{"compound": "bilayer of GaSe-type GaInS2 (S-Ga-In-S from the bottom) on GaSe in AbbA AccA stacking", "system": "sites lettered from the bottom, anions in capitals, strained to a common lattice", "method": "r2SCAN+rVV10", "remark": "not checked against measurements", "energy relative to AbbA BaaB stacking [meV per unit cell]": 70.06, "van der Waals gap (distance between facing atomic planes) [Å]": 3.900, "out-of-plane potential difference (top minus bottom, in vacuum) [mV]": -362.3}